Calculated properties

reactant complex of the gas-phase insertion MoCp2Cl2 + SiF2 → Mo(SiClF2)Cp2Cl, spin multiplicity 1; ωB97X-D3(BJ); entropy relative to the separated reactants at 298 K and 1 bar -179.3 J/(mol K); Hirshfeld partial charge summed over the first reactant's atoms 0.28 e
reactant complex of the gas-phase abstraction Cu(iPr-amd) + NH2 → Cu(CH3CH(CH3)NC(CH2)NCH(CH3)CH3) + NH3, doublet; iPr-amd: N,N'-diisopropylacetamidinate; ωB97X-D3(BJ); entropy relative to the separated reactants at 298 K and 1 bar -144.4 J/(mol K); copper–nitrogen interatomic distance for the additional bond joining the reactants 1.79 angstrom; order of the additional copper-nitrogen bond between the two reacting species from Mayer analysis 1.09; Hirshfeld partial charge summed over the first reactant's atoms 0.25 e; fragment spin population of reactant 1 0.69
intermediate of the gas-phase oxidative addition Ru(CH3)Cp(CO) + CH4 → RuH(CH3)2Cp(CO), singlet state, after bond formation but before bond cleavage; ωB97X-D3(BJ); entropy relative to the separated reactants at 298 K and 1 bar -130.8 J/(mol K); Hirshfeld partial charge summed over the first reactant's atoms -0.05 e
entrance-channel complex for gas-phase formation of Nb(SiCl₃)(CH₃)₃Cl from Nb(CH₃)₃Cl₂ and SiCl₂ by insertion, spin multiplicity 1; ωB97X-D3(BJ); entropy relative to the separated reactants at 298 K and 1 bar -215.6 J/(mol K); niobium–chlorine interatomic distance for the additional bond joining the reactants 2.73 angstrom; order of the additional niobium-chlorine bond between the two reacting species from Mayer analysis 0.47; Hirshfeld partial charge summed over the first reactant's atoms -0.02 e
the reactant complex of the gas-phase protolysis WOCl3F + HF → WOCl2F2 + HCl, singlet; ωB97X-D3(BJ); entropy relative to the separated reactants at 298 K and 1 bar -121.0 J/(mol K); Hirshfeld partial charge summed over the first reactant's atoms -0.11 e
ZrCl₄···CH₃CH₂OH precursor complex on the gas-phase protolysis pathway to Zr(CH₃CH₂O)Cl₃ + HCl, spin multiplicity 1; ωB97X-D3(BJ); entropy relative to the separated reactants at 298 K and 1 bar -144.6 J/(mol K); Hirshfeld partial charge summed over the first reactant's atoms -0.24 e
reactant complex of the gas-phase ligand exchange Ti(CH3)Cl3 + Al(N(CH3)2)3 → Ti(N(CH3)2)(CH3)Cl2 + Al(N(CH3)2)2Cl, spin multiplicity 1; ωB97X-D3(BJ); entropy relative to the separated reactants at 298 K and 1 bar -203.2 J/(mol K); carbon–aluminum interatomic distance for the additional bond joining the reactants 2.04 angstrom; order of the additional carbon-aluminum bond between the two reacting species from Mayer analysis 0.70; Hirshfeld partial charge summed over the first reactant's atoms -0.11 e
reaction intermediate of WO(CH₃)Cl₃ + Al(CH₃)₃ → WO(CH₃)₂Cl₂ + Al(CH₃)₂Cl (ligand exchange, gas phase), singlet state, after bond formation but before bond cleavage; ωB97X-D3(BJ); entropy relative to the separated reactants at 298 K and 1 bar -188.9 J/(mol K); Hirshfeld partial charge summed over the first reactant's atoms 0.13 e
BBr₃···PH₃ precursor complex on the gas-phase protolysis pathway to BBr₂PH₂ + HBr, spin multiplicity 1; ωB97X-D3(BJ); entropy relative to the separated reactants at 298 K and 1 bar -151.9 J/(mol K); Hirshfeld partial charge summed over the first reactant's atoms -0.41 e
the reactant complex of the gas-phase reaction MoH2Cp2 + Si(NH2)(OSiH3)3 → MoH2(NH2)Cp + Si(OSiH3)3(cyclo[CHCHCHCHCH]), singlet; second reactant: a molecular model of an amino group on oxide; surface modeled: silicon oxynitride; ωB97X-D3(BJ); entropy relative to the separated reactants at 298 K and 1 bar -183.0 J/(mol K); Hirshfeld partial charge summed over the first reactant's atoms 0.05 e
reactant complex of the gas-phase abstraction Ir(EtCp)(CO)2 + O → Ir(cyclo[C(CHCH3)CHCHCHCH])(CO)2 + OH, on the triplet surface; ωB97X-D3(BJ); entropy relative to the separated reactants at 298 K and 1 bar -117.4 J/(mol K); iridium–oxygen interatomic distance for the additional bond joining the reactants 2.37 angstrom; order of the additional iridium-oxygen bond between the two reacting species from Mayer analysis 0.47; Hirshfeld partial charge summed over the first reactant's atoms 0.29 e; fragment spin population of reactant 1 0.58
SiCl₃OH···H₂O precursor complex on the gas-phase protolysis pathway to SiCl₂(OH)₂ + HCl, spin multiplicity 1; ωB97X-D3(BJ); entropy relative to the separated reactants at 298 K and 1 bar -125.7 J/(mol K); Hirshfeld partial charge summed over the first reactant's atoms -0.11 e
reactant complex of the gas-phase oxidative addition Rh(C2H4)Cp + H2S → RhH(C2H4)Cp(SH), spin multiplicity 1; ωB97X-D3(BJ); entropy relative to the separated reactants at 298 K and 1 bar -157.4 J/(mol K); Hirshfeld partial charge summed over the first reactant's atoms -0.14 e
complex between the products WOF₂I₂ and HF of the gas-phase WOF₃I + HI protolysis, spin multiplicity 1; ωB97X-D3(BJ); entropy relative to the separated reactants at 298 K and 1 bar -137.8 J/(mol K); Hirshfeld partial charge summed over the first reactant's atoms -0.09 e
pre-reactive complex for gas-phase ligand exchange between WO(CH₃)₃F and Al(CH₃)₃ to form WO(CH₃)₄ and Al(CH₃)₂F, spin multiplicity 1; ωB97X-D3(BJ); entropy relative to the separated reactants at 298 K and 1 bar -171.9 J/(mol K); Hirshfeld partial charge summed over the first reactant's atoms 0.33 e
pre-reactive complex for gas-phase ligand exchange between WHBr₄ and AlH₃ to form WH₂Br₃ and AlH₂Br, spin multiplicity 2; ωB97X-D3(BJ); entropy relative to the separated reactants at 298 K and 1 bar -153.7 J/(mol K); tungsten–aluminum interatomic distance for the additional bond joining the reactants 2.79 angstrom; order of the additional tungsten-aluminum bond between the two reacting species from Mayer analysis 0.40; hydrogen–aluminum interatomic distance for the additional bond joining the reactants 1.72 angstrom; order of the additional hydrogen-aluminum bond between the two reacting species from Mayer analysis 0.39; Hirshfeld partial charge summed over the first reactant's atoms -0.05 e